DFT results

Crystal, Space group, System, Method, Remark, Result
B2 CoFe, -, -, DFT-PBEsol, doubtful, density of states within about 0.2 eV of the Fermi level 0.761 states/eV per atom; spin polarisation near the Fermi level -58.29 %
hexagonal manganese telluride MnTe, P6₃/mmc, shear strain of +2.25% between the [0001] and [11̄00] directions, DFT-PBEsol, doubtful, density of states within about 0.2 eV of the Fermi level 0.351 states/eV per atom
tetragonal Ni-Au-Sn compound Ni₂AuSn, P4/mmm, +2.4% (001) biaxial strain, DFT-r2SCAN, -, "density of states within about 0.2 eV of the Fermi level 0.480 states/eV per atom; mean Fermi velocity 4.447 10⁵ m/s; energy relative to the unstrained cell 4.760 meV/atom; mean in-plane stress, positive in tension 1.950 GPa"
tetragonal strontium titanium tantalum oxide Sr₂TiTaO₆, P4/mmm, uniaxial strain ∥ [100]: +3%, PW91, -, density of states within about 0.2 eV of the Fermi level 0.230 states/eV per atom
orthorhombic iron cobalt nickel boride FeCoNi₂B₂, Fmm2, -, DFT-PBEsol, -, density of states within about 0.2 eV of the Fermi level 0.955 states/eV per atom; spin polarisation near the Fermi level -35.45 %; largest spin moment on one atom 1.764 μB
orthorhombic CaZn₂NSb, Pmmm, at 1.5 GPa, DFT-PBE, -, density of states within about 0.2 eV of the Fermi level 0.277 states/eV per atom
VPtSe4, P2/m, at 6 GPa, DFT-PBEsol, -, density of states within about 0.2 eV of the Fermi level 0.486 states/eV per atom; spin polarisation near the Fermi level 56.88 %; largest spin moment on one atom 1.258 μB
NiAs-type PtPb, -, -, DFT-PBEsol, -, density of states within about 0.2 eV of the Fermi level 0.473 states/eV per atom
tetragonal TeMoO₆, P4/mmm, in the unit cell of WMoO₆, DFT-r2SCAN, doubtful, density of states within about 0.2 eV of the Fermi level 0.060 states/eV per atom
hexagonal ordered Cd₀.₅Hg₀.₅Te, P6̄m2, at 0.5 GPa, DFT-PBE, doubtful, density of states within about 0.2 eV of the Fermi level 0.244 states/eV per atom
tetragonal lead hafnium niobium oxide Pb₂HfNbO₆, P4mm, at 10 GPa, RPBE, -, density of states within about 0.2 eV of the Fermi level 0.370 states/eV per atom
rutile WO₂, P4₂/mnm, -, DFT (LDA), -, density of states within about 0.2 eV of the Fermi level 0.283 states/eV per atom